Calculated properties

Q: What does HISS give for La4PdPS2 (P2/m)?
A: The volume is 26.7 Å³ per atom.

Q: What does MS0 give for Na2TlPO4 (I-42m)?
A: The volume is 14.5 Å³ per atom.

Q: What does r2SCAN give for Ba2Cs2AsSb (P4mm, no. 99)?
A: The volume is 49.5 Å³ per atom.

Q: What does LDA give for Zn6La4MgCa (I4/mmm, no. 139)?
A: The volume is 22.4 Å³ per atom.